Computed values

Crystal; Symmetry; System; Method; Remark; Result
monoclinic HfO2; P21/c; interstitial H next to interstitial N, net spin 1 μB at charge +1 and 0 μB at charge 0, in a metastable form at charge +1; HSE06 + one-dimensional multiphonon theory; "one charge is never the lowest (negative U); the host also self-traps holes; such values missed their lab check badly, and real capture can be far faster"; "direct multiphonon-emission cross section for valence-band hole capture at room temperature, q = 0 4.2e-15 cm²; direct multiphonon-emission cross section for valence-band hole capture at 150 K, q = 0 6.6e-15 cm²; direct multiphonon-emission cross section for valence-band hole capture at 450 K, q = 0 3e-15 cm²; hole capture coefficient C_p at room temperature by direct multiphonon capture, initial charge state 0 2.8e-08 cm³/s; apparent activation energy E_σ for hole capture at charge 0, from the cross-section near 300 K -0.02 eV"
formation of Mo(NH)* and HF* from Mo(HF)(NH)* on the Mo/N-terminated (001) facet of β-phase Mo2N; -; -; r²SCAN+rVV10//rev-vdW-DF2; the same calculation in rev-vdW-DF2 missed its lab check; activation energy from the adsorbed reactant 0.41 eV
InGaZnO4 quenched into the amorphous state at 3 K ps⁻¹; -; "14 O atoms (those within 4 Å of the defect) at an O vacancy (charge +2; the missing O was bonded to 2 In, 1 Ga and 1 Zn; nearest metals Zn at 2.0 Å, In at 2.4 Å, Ga at 2.6 Å, In at 2.8 Å and Zn at 3.2 Å)"; DFT (r2SCAN); "not checked against measurements; a learned potential made the glass; without the cell's charged background, about 0.2 eV higher per unit of positive charge"; average initial-state O 1s core-level binding energy shift relative to the same atoms in the defect-free structure 0.23 eV
rearrangement of adsorbed Ta(NH3)I2 to adsorbed Ta(NH2)(HI)I on the N-terminated (10-11) surface of ε-TaN; -; -; rev-vdW-DF2; "this method missed its lab check; the barrier may be far too high, as the path may not begin at the reactant's lowest pose; only an estimate, as no saddle converged"; activation energy from the adsorbed reactant 1.99 eV
dissociation of adsorbed H2 into 2 adsorbed H atoms on Ru(10-15); -; -; r²SCAN+rVV10//rev-vdW-DF2; "the same calculation in rev-vdW-DF2 missed its lab check; it probably has a faster way to split"; "activation energy from the adsorbed reactant 0.07 eV; E_TS relative to the gas-phase reactant -0.69 eV"
gaseous BCl2(NH3)⁺; -; singlet, cation of: amminedichloroboron; ωB97X-D3(BJ); -; "net atomic charge of boron in the Hirshfeld scheme 0.26 e; Hirshfeld net atomic charge on each chlorine 0.07 e; net charge on the ammine ligand from Hirshfeld population analysis 0.60 e"
the reaction MoO(OH)* → MoO* + OH* on Si-terminated hexagonal MoSi2(10-11); -; -; harmonic transition-state theory on r²SCAN+rVV10//rev-vdW-DF2; "the same calculation in rev-vdW-DF2 missed its lab check on barriers; the barrier may be far too high, as the path may not begin at the reactant's lowest pose"; "log10(k_1/s⁻¹), forward step, T = 200 °C 1.9; log10(k_1/s⁻¹), forward step, T = 300 °C 3.9; log10(k_1/s⁻¹), forward step, T = 400 °C 5.3; lg(k_rev/s⁻¹) at 300 °C, site-normalised, unit coverages 5.8"
gaseous NiO⁻; -; quartet, anion of: nickel monoxide; ωB97X-D3(BJ); a ground state's spin is unsure; "net atomic charge of nickel in the Hirshfeld scheme -0.44 e; net atomic charge of oxygen in the Hirshfeld scheme -0.56 e; unpaired spin population on nickel from Hirshfeld analysis 2.29; unpaired spin population on oxygen from Hirshfeld analysis 0.71"
Al7BN8; Cm; La dopant on a B site, ordered phase of the alloy, optimal growth conditions for incorporation, chemical potentials of -1.24 eV (La) and -0.52 eV (B) relative to their elemental references; r²SCAN with HSE06 band edges; "the host itself is unstable; the chemical potentials are unsure; not converged with the cell's size; not checked against measurements"; "E_form at the VBM (q = 0) -0.02 eV; midgap formation energy -0.02 eV"
O vacancy near the interface of SiO2 on Si0.5Ge0.5(001) at the in-plane lattice constant of Si; -; layer: amorphous SiO2, distance from interface 1: 2.7 Å, bonded atoms: 2 Si; DFT (r2SCAN); "one site in one model; one charge is only metastable; the same calculation in HSE06 missed its lab check"; trap energy E_T − E_V for the +1/0 transition, with respect to the Si0.5Ge0.5 valence band -3.17 eV
amorphous InGaZnO4 with an amorphous Al2O3 overlayer; -; "O atom (bonded to 3 Al at 1.77 to 2.00 Å; 2.2 Å from the defect's centre; 5.4 Å into the amorphous Al2O3 from the interface) at an O vacancy (charge +2; 5.1 Å into the amorphous Al2O3 from the interface) in a stack"; HSE06 ΔSCF; "atoms' shifts narrowly missed their lab check; one small model of the interface; includes a wider rearrangement of the stack"; O 1s binding energy shift with respect to the same atom without the defect 1.07 eV
gas-phase dissociative electron attachment e⁻ + c-C4HF7 → c-C4F7⁻ + H; -; parent molecule: heptafluorocyclobutane; r²SCAN-D4//ωB97X-D3(BJ); not checked against measurements; thermodynamic threshold energy at 0 K 0.99 eV
amorphous oxide with a metal composition of In:Ga:Zn = 3:1:1; -; O atom (bonded to 3 In and 1 Zn at 2.03 to 2.27 Å), defect-free, melt-quenched sample 3; HSE06 on r²SCAN geometries; "such values missed their lab check; a learned potential made the glass"; ¹⁷O NMR quadrupolar coupling parameter C_Q 3.43 MHz
gas-phase dissociative ionization e⁻ + SnMe2(OH) → SnMe(OH)⁺ + CH3 + 2 e⁻; -; -; ωB97M-V//ωB97X-D3(BJ); not checked against measurements; thermodynamic threshold energy at 0 K 9.50 eV
dimerized Si0.5Ge0.5(100)-(2×1) with all dimer atoms singly capped by hydrogen; -; "etch step (*Si)Ge(OH)3 + H2O(g) → *SiH + Ge(OH)4(g) (H2O breaking the last Ge-Si back bond; once the site has reacted with 2 H2O), Ge center with bond distances of 1.78, 1.79 and 1.80 Å to O and 2.39 Å to Si before reaction, 2.39 Å bond cleaved, 1.22 nm² simulation cell"; r²SCAN+rVV10; "this method missed its lab check on barriers; a higher saddle may lie on the way; one random arrangement of the alloy; the saddle covers only part of the step"; "reaction barrier measured from the adsorbed initial state 1.98 eV; transition-state energy relative to the separated reactants 1.49 eV"
monoclinic gallium oxide; -; vanadium dopant on a Ga site, charge state +2, at the Ga site coordinated by 4 O at 1.84–1.87 Å; DFT (r2SCAN); such values missed their lab check; "initial-state O 1s BE shift vs. pristine bulk (one atom at 1.7 Å from the defect center, lower-valued of 2 distinct environments there) 1.50 eV; initial-state O 1s core-level binding energy shift relative to the pristine crystal, averaged over 3 atoms at 1.7 Å from the defect center (higher value of 2 inequivalent site types at that distance) 2.03 eV; initial-state ΔE_B(O 1s) w.r.t. perfect crystal (avg. of 2 atoms at r = 3.3 Å from defect center, lower-valued of 2 site types at this r) 0.57 eV; initial-state ΔE_B(O 1s) w.r.t. perfect crystal (one atom at r = 3.3 Å from defect center, higher-valued of 2 site types at this r) 0.73 eV; initial-state E_B(defective) − E_B(pristine) for O 1s, averaged over 3 atoms 3.4 Å from the defect center 0.69 eV"
gas-phase reaction POF3 → PF2O + F; -; -; r²SCAN+rVV10//PBE0-D3(BJ); not checked against measurements; 298 K enthalpy of reaction 580.2 kJ mol⁻¹
CH3CH2CH2(ads) → CH3CH2CH(ads) + H(ads) on TiSi(210) (Si termination, b < c < a setting); -; -; harmonic transition-state theory on rev-vdW-DF2; "this method missed its lab check on barriers; the barrier may be too low, as DFT didn't follow the whole path"; "log10(k_1/s⁻¹), forward step, T = 200 °C 7.1; log10(k_1/s⁻¹), forward step, T = 300 °C 8.1; log10(k_1/s⁻¹), forward step, T = 400 °C 8.8; lg(k_rev/s⁻¹) at 300 °C, site-normalised, unit coverages 5.1"
zincblende aluminum arsenide; F-43m; Ti dopant on an Al site; hybrid DFT (HSE06); "less sure for a partly filled d or f shell; this method missed its lab check"; "transition level ε(1+/0) measured from the VBM 0.65 eV; transition level ε(1+/0) measured down from the CBM 1.44 eV; transition level ε(0/1-) measured from the VBM 1.72 eV; transition level ε(0/1-) measured down from the CBM 0.37 eV"
fcc Ca; Fm-3m; r2SCAN structure; LAK + Boltzmann transport with a constant mean free path; the same calculation in r2SCAN missed its lab check; ordinary Hall effect (OHE) coefficient at 295 K (weak field, negative for electrons) 0.005 ×10⁻¹⁰ m³/C
gaseous BCl(acac); -; name: (acetylacetonato)chloroboron; ωB97M-V//ωB97X-D3(BJ); not checked against measurements; adiabatic IP 6.11 eV
aqueous-phase scission of the Si-O linkage by HF with H3O⁺ in the Si(CH3)(OH)2-OSi(OH)3 cluster representing a low-κ organosilicate dielectric; -; associative mechanism, 3 additional explicit waters, preformed etchant complex at 1 mol/L; ωB97M-V/C-PCM//B3LYP-D4; this method missed its lab check; "effective activation Gibbs energy at 25 °C (maximum rise above the lowest preceding minimum, reactants included) 49.2 kJ mol⁻¹; common logarithm of the transition-state theory (TST) rate per bond per second with 1 molar pre-associated etchant at 25 °C 4.2"
Ti(C6H6)2 adspecies on the Si termination of C54 TiSi2(111); -; -; detailed balance with unit sticking on r²SCAN+rVV10//rev-vdW-DF2; the same calculation in rev-vdW-DF2 missed its lab check on binding energies; "lg(k_des/s⁻¹) at T = 200 °C 6.0; lg(k_des/s⁻¹) at T = 300 °C 7.9; lg(k_des/s⁻¹) at T = 400 °C 9.2"
Ag atom occupying an Zr site in amorphous Cu50Zr50; -; averaged over sites; DFT (r2SCAN); a learned potential made the glass; "Bader charge on the Ag atom -0.66 e; Bader volume of Ag 20.5 Å^3; μ(Ag) 0.0 μ_B; d_NN of Ag 2.69 Å"
perovskite-type BaTiO3; -; (001) film clamped to the lattice of SrMoO3, space group Cm, pseudocubic axes a ≤ b; DFT-PBEsol; not checked against measurements; "lattice parameter a 3.951 Å; b lattice parameter 3.951 Å; c lattice parameter 4.049 Å; V per formula unit 63.22 Å^3; average inter-octahedral bond angle at the shared anions 172.9 °; maximum lattice angle deviation from 90° 0.1 °"
(0001) face of beta-Si3N4 carrying 6.0 silicon-hydrogen bonds and 6.0 NH groups per square nanometre; -; "reaction BuSH → SBu* + H* (by S-H scission, opening one of the surface's Si-N bonds; BuSH = butanethiol), supercell area of 1.50 nm²"; HSE06-D3(BJ)//r²SCAN+rVV10; not checked against measurements; reaction energy from the separated reactants to the adsorbed products 0.32 eV
oxidative addition reaction Ni(PF3)3 + HCl → NiHCl(PF3)3 in the gas phase; -; -; transition-state theory with Eckart tunneling on ωB97M-V//ωB97X-D3(BJ); "this method missed its lab check on rates; may be far slower at low pressure"; "log10(k_∞/k_coll) at 100 °C -5.9; log10(k_∞/k_coll) at 200 °C -5.6; log10(k_∞/k_coll) at 300 °C -5.3; log10(k_∞/k_coll) at 400 °C -5.1"
Li5Tl2; R-3m; at the r2SCAN equilibrium geometry; LAK; -; ⟨v_F⟩ 9.19 ×10⁵ m/s
amorphous oxide with a metal composition of In:Ga:Zn = 1:1:2; -; "Zn atom (neighbours O at 1.90, 1.94, 1.98 and 2.07 Å; nearest metal Zn at 2.92 Å), defect-free, melt-quenched sample 2"; LAK ΔSCF on r²SCAN geometries; "not checked against measurements; a learned potential made the glass"; Zn 2p core-level shift (CLS) from the mean Zn binding energy in the pristine film -0.54 eV
monoclinic (P21/c) ZrO2 with N on 3.12% of the anion sites and compensating vacancies on 1.56% of the O sites; -; stress-free, Zr32O61N2 cell; DFT (LDA); not checked against measurements; "min(a_pc, b_pc, c_pc) 5.099 Å; length of the middle pseudocubic axis 5.175 Å; pseudocubic long-axis length 5.252 Å"
titanium–antimony neutral-atom pair in isolation; -; lowest-energy state found, ratio of the interatomic potential to the unscreened nuclear repulsion; scalar-relativistic r²SCAN; "not checked against measurements; r2SCAN's free Ti atom has a configuration that isn't the lowest in CCSD(T)"; "interatomic screening function at 1 Å separation 0.0104; interatomic screening function at 1.1 Å separation 0.00767; interatomic screening function at 1.2 Å separation 0.00555; interatomic screening function at 1.3 Å separation 0.00397; interatomic screening function at 1.4 Å separation 0.00283; interatomic screening function at 1.5 Å separation 0.00201"
Tl interstitial in hydrogenated amorphous silicon carbonitride (a-SiCN:H, 39 at.% H); -; charge state 0, ground-state site in each structural model, averaged over models; DD-PBE0 on r²SCAN geometries; "not checked against measurements; the glass is a bond-switching model"; insertion energy relative to an isolated Tl atom -0.33 eV